Calculated properties

Calculations on BaNb<sub>3</sub>O<sub>9</sub>Sr<sub>2</sub> (space group P-3m1) with GGA-PBEsol yield a heat of formation of -3.0 eV per atom.
Calculations on a 2D form of MoTe<sub>2</sub> (molybdenum ditelluride) (space group P2<sub>1</sub>/m) (1-layer slab) with r²SCAN+rVV10 (remark: doubtful: it includes the strain energy of another functional's geometry) yield a heat of formation of -0.2 eV per atom.
Calculations on Al<sub>2</sub>Ni (space group P-3m1) with GGA-PBEsol yield a heat of formation of -0.3 eV per atom.
Calculations on LaBr2Cl (space group Pm) with GGA-PBE yield a heat of formation of -2.2 eV per atom.
Calculations on Be<sub>4</sub>Mg<sub>2</sub>NP<sub>3</sub> (space group Cm) with GGA-PBEsol yield a heat of formation of -0.5 eV per atom.
With MACE-MPA-0 (machine-learned potential), we obtain for Al<sub>8</sub>As<sub>3</sub>In<sub>2</sub>P<sub>5</sub>Sb<sub>2</sub> (space group Cm) a heat of formation of -0.4 eV per atom.
Calculations on BaCaSi<sub>4</sub> (space group C222<sub>1</sub>) with PBE+D3(BJ) (remark: doubtful: it includes the strain energy of another functional's geometry) yield a heat of formation of -0.4 eV per atom.
Calculations on VSe<sub>2</sub> (vanadium diselenide) (space group P-3m1) with PET-OMat-S (machine-learned potential) (remark: not the ground state; doubtful: it includes the strain energy of another functional's geometry) yield a heat of formation of -0.7 eV per atom.